Cu3Au-type TiIr<sub>3</sub>, Pt<sub>Ti</sub>, 1 in 8 by optB88-vdW (remark: doubtful: it includes the strain energy of another functional's geometry) -> substitution energy E<sub>sub</sub> 3.65 eV
Ta<sub>2</sub>MoAlN<sub>2</sub> (space group P2<sub>1</sub>/m, No. 11), W<sub>Ta</sub> (site 1 of 2), 1 in 8 by HSE06 -> substitution energy E<sub>sub</sub> 2.22 eV
Ca2SnO4 (space group Pbam), Au substituting for Sn, 1 in 4 by PET-OMat-S (machine-learned potential) -> substitution energy E<sub>sub</sub> 5.38 eV
Sr<sub>4</sub>TiCoO<sub>8</sub> (space group Cmmm, No. 65), S<sub>O</sub> (next to 1 Co), 1 in 16 by HSE06 -> substitution energy E<sub>sub</sub> 2.31 eV
Si<sub>4</sub>C<sub>3</sub>Ge (space group Pmn2<sub>1</sub>, No. 31), B<sub>C</sub> (site 1 of 3), 1 in 12 by GGA-PBEsol -> substitution energy E<sub>sub</sub> -0.02 eV
MgB4 (space group Pnma), Be substituting for Mg, 1 in 8 by TPSS (remark: doubtful: it includes the strain energy of another functional's geometry) -> substitution energy E<sub>sub</sub> 1.60 eV
CuAl<sub>7</sub> (space group P4/mmm, No. 123), Au<sub>Cu</sub>, 1 in 4 by r²SCAN -> substitution energy E<sub>sub</sub> -0.30 eV
Ga<sub>6</sub>P<sub>2</sub>AsSb<sub>3</sub> (space group P3m1, No. 156), Se<sub>Sb</sub> (site 2 of 3), 1 in 9 by TPSS (remark: doubtful: it includes the strain energy of another functional's geometry) -> substitution energy E<sub>sub</sub> -0.47 eV